Crystal, System, Theory, Result
bixbyite In2O3, "Cr_In, +1 charge state, total spin 1, In site with 6 bonds to O averaging 2.19 Å, approximate point group C2", PBEsol on HSE06 geometries, total chromium spin population 1.93 electrons; total indium spin population 0.05 electrons; total oxygen spin population 0.02 electrons
monoclinic HfO2, "Cr_Hf, +1 charge state, S = 1/2, symmetry close to C1", DD-PBE0 on HSE06 geometries, total chromium spin population 1.19 electrons; total hafnium spin population 0.02 electrons; total oxygen spin population -0.20 electrons